| Crystal | Symmetry | Theory | Al NQCC (absolute value) [MHz] | Highest zero-field quadrupole resonance frequency of the Al nuclei [MHz] | EFG tensor eigenvalue Vzz for Cr [×10²¹ V/m²] | Electric field gradient asymmetry η at the chromium nucleus | Cr NQCC (absolute value) [MHz] | Highest zero-field quadrupole resonance frequency of the Cr nuclei [MHz] |
|---|---|---|---|---|---|---|---|---|
| tetragonal bismuth aluminum chromium oxide (BiAlCrO6) | P42nm, #102 | r2SCAN meta-GGA | 2.62 | 0.734 | -9.61 | 0.38 | 34.8 | 17.8 |